compound, system, theory, remark, shortest bond length O-Zn [Å], longest bond length O-Zn [Å], bond length O-Si (to the adsorbate) [Å]
pristine wurtzite ZnO(101̄0), "surface O atom (bonded to 3 Zn, and to Si of the adsorbate; 0.1 Å above the adsorbate-free surface's top heavy atom) beside the adsorbed product of the step SiH(NMe2)3 → SiH(NMe2)2* + NMe2*, coverage 0.75 per nm²", r²SCAN+rVV10, the product may have lower forms, 2.04, 2.23, 1.64